Computed values

- reaction of [TaO(OH)3(H2O)2] with C5H9NO4 in water to give [Ta(C5H8NO4)(OH)4(H2O)] and H2O, ligand, in any protonation state: L-glutamate: PBE0-D3(BJ)/SMD//B3LYP-D4 with no outer waters (remark: not checked against measurements, and ωB97M-V/SMD's mean absolute error on binding constants is 9.3 log units) log_10 K (25 °C) 3.6
- solution-phase reaction [WO3(OH)]⁻ + C9H7NO ⇌ [WO2(C9H6NO)(OH)2]⁻ in water, ligand, in any protonation state: 8-hydroxyquinolinate: r2SCAN-D4/SMD//B3LYP-D4 with no outer waters (remark: not checked against measurements, and ωB97M-V/SMD's mean absolute error on binding constants is 9.3 log units) log_10 K (25 °C) 3.9
- reaction of [Sb(C2H4NO2)(OH)2(H2O)] with C2H5NO2 in water to give [Sb(C2H4NO2)2(OH)(H2O)] and H2O, ligand, in any protonation state: glycinate: LC-ωPBE-D3(BJ)/SMD//B3LYP-D4 with no outer waters (remark: not checked against measurements, and ωB97M-V/SMD's mean absolute error on binding constants is 9.3 log units) log_10 K (25 °C) -1.3
- the aqueous equilibrium [TiO(C2H4NO2)(OH)3(H2O)]²⁻ + C2H5NO2 ⇌ [TiO(C2H4NO2)2(OH)2]²⁻ + 2 H2O, ligand, in any protonation state: glycinate: r2SCAN-D4/SMD//B3LYP-D4 with no outer waters (remark: not checked against measurements, and ωB97M-V/SMD's mean absolute error on binding constants is 9.3 log units) log_10 K (25 °C) 6.8